## Al1 La1 Nb1 O6 Pb1 in F-43m, (111) biaxial strain, ε_∥ = +2%, ε_⊥ = 0
PBE results
mean density of states in a window of roughly ±0.2 eV centred on E_F: 0.543 states/eV per atom
elastic strain energy: 10.43 meV/atom
average in-plane stress (σ_xx + σ_yy)/2 (tensile > 0): 6.394 GPa

## Co1 Ge2 Mn2 Rh1 in P-6m2
PET-OMat-S (machine-learned potential) results
elastic stiffness constant C44: 28.86 GPa

## Bi1 Se4 Ta1 in P-6m2, +1.5% biaxial strain parallel to (0001)
LDA results
mean density of states in a window of roughly ±0.2 eV centred on E_F: 0.734 states/eV per atom

## cubic perovskite GeTiO3
SevenNet-l3i5 (machine-learned potential) results
G_Hill: 83.64 GPa
VRH Young's modulus: 220.2 GPa
elastic stiffness constant C11: 354.5 GPa
elastic stiffness constant C12: 123.0 GPa
elastic stiffness constant C44: 67.14 GPa
Voigt-Reuss-Hill Poisson ratio ν_VRH: 0.317